LiCs2PO4 (space group Cmc21), point defect Pt_Li, 1 in 4 by mTASK => cell spin magnetic moment 1 Bohr magnetons, maximum local spin moment 0.753 Bohr magnetons
cupric sulfate (CuSO4), point defect Va_O^{×} (2-fold site) in a sheet, 24-atom cell by TM => cell spin magnetic moment 4 Bohr magnetons, maximum local spin moment 0.632 Bohr magnetons
huanzalaite (magnesium wolframate), vanadium substitutional on Mg, 1 in 4 by TASK => cell spin magnetic moment 2.998 Bohr magnetons, maximum local spin moment 2.500 Bohr magnetons
VTi2Hf2N5 (space group R-3m), point defect P_N (next to 6 Hf), 6.67% P by BEEF-vdW (remark: doubtful: the run may have ended in a false, metastable or unconverged electronic or spin state) => cell spin magnetic moment 0.002 Bohr magnetons, maximum local spin moment 0.001 Bohr magnetons
CuCoAc2O6 (space group C2/m), point defect Va_Co^{×}, 40-atom cell by hybrid DFT (HSE06) (remark: doubtful) => cell spin magnetic moment 7 Bohr magnetons
ScGa2AlN4 (space group Pm), Hf substituting for Sc, 1 in 4 by vdW-DF-C09 (remark: doubtful: the moment doesn't fit the electron count, so bands are partly filled on this k-mesh) => cell spin magnetic moment 0.579 Bohr magnetons, maximum local spin moment 0.101 Bohr magnetons
LaPtI, Te substituting for I in a sheet, 1 in 8 by DFT-PBEsol (remark: doubtful: the moment doesn't fit the electron count, so bands are partly filled on this k-mesh) => cell spin magnetic moment 0.770 Bohr magnetons, maximum local spin moment 0.058 Bohr magnetons
BaO3 (space group Aea2), point defect P_O (5-fold site), 16.7% P by DFT-PBEsol => cell spin magnetic moment 0.967 Bohr magnetons, maximum local spin moment 0.113 Bohr magnetons